DFT results

PET-MAD-S 1.6+D3(BJ) (machine-learned potential) gives WSeTe (P-6m2) a V/N of 23.0 Å^3/atom.
GW (G0W0 from PBE) gives WO3 (Pm-3m) (-3% uniaxial strain along [110], other dimensions held) a calculated energy gap of 1.09 eV. In experiments on unstrained WO3 (monoclinic, P21/c), the band gap is 2.8 eV.